## encounter complex of the gas-phase protolysis Hf(N(CH$_{3}$)$_{2}$)4 + HCOOH → Hf(N(CH$_{3}$)$_{2}$)3(HCOO) + HN(CH$_{3}$)$_{2}$, spin singlet
ωB97M-V//ωB97X-D3(BJ) results
remark: not checked against measurements
enthalpy at 298 K relative to the separated reactants: -43.5 kJ/mol

## α-quartz SiO2(0001) with 9.7 geminal silanols per nm², after adding 5.6 HF per nm², one impact of a neutral 50 eV Ar atom, incident along the normal, aimed at a point 0.1 Å from the highest Si atom, on a line that passes 0.63 Å from O 3.1 Å above the top and 0.63 Å from H 2.6 Å above the top, slab at 0 K
r2SCAN results
remark: not checked against measurements; a longer run might end differently; one trajectory, not a mean
lasting energy change (of the relaxed slab and whatever left it, at rest, over the untouched slab and the free projectile): 1.95 eV

## gaseous SbF2Cl, name: chlorodifluoroantimony
binary-encounter-Bethe (BEB) theory on Hartree-Fock orbitals with an ωB97M-V threshold results
remark: this method missed its lab check
peak total electron-impact ionization cross section: 8.05 Å²

## second transition state in the aqueous cleavage of the Si-O bond of Si(CH3)(OH)2-OSiH3 (a cluster model of a low-k organosilicate) by water, no further explicit waters, etchant at 1 mol/L, associative path; at this point: Si-O breaks and H transfer
B3LYP-D4/C-PCM results
Si-O distance (bond to the leaving group): 2.184 Å
magnitude of the imaginary frequency: 378 cm-1

## hexagonal molybdenum monophosphide (space group P$\bar{6}$m2, hexagonal), tin diffusing by the vacancy mechanism, at a P lattice site with a paired P vacancy, rich limits bounded by the pure elements or by spontaneously forming vacancies, no competing compounds included
PBEsol on r2SCAN geometries results
remark: the same calculation in r2SCAN missed its lab check; diffusion in real samples may be far faster
activation energy of diffusion with equilibrium vacancies (Mo-rich): 3.77 eV
activation energy of diffusion with equilibrium vacancies (P-rich): 5.30 eV

## gaseous SiF3I, name: trifluoroiodosilane
binary-encounter-Bethe (BEB) theory on G0W0 levels//ωB97X-D3(BJ) results
remark: not checked against measurements
electron energy at the peak of the ionization cross section: 83 eV

## reaction CH$_{3}$CH$_{2}$OH* → CH$_{2}$CH$_{2}$OH* + H* on Ru(0001) precovered with 1.3 DMBD per nm², 1.59 nm² cell, dmbd: 2,3-dimethylbutadiene
harmonic transition-state theory on RPBE//rev-vdW-DF2 results
remark: any barrier to entering the layer is left out
log10 of the reaction probability per collision from the gas (300 °C, if the layer doesn't block it): -13.1

## clean RuO$_{2}$(110) surface, ordered monolayer of the thiol C4H10S (R-SH → RS* + H*, R = butyl, H* on a surface anion)
optB88-vdW on rev-vdW-DF2 geometries results
remark: not checked against measurements; r2SCAN+rVV10's magnetism here may be an artefact; a small difference, which magnifies errors; at one density or more, without spin, though the layer may be magnetic
reaction energy per added molecule (on going from 2.55 to 3.40 per nm², negative if favourable): -1.6 eV
reaction energy per added molecule (on going from 3.40 to 5.10 per nm², negative if favourable): -1.8 eV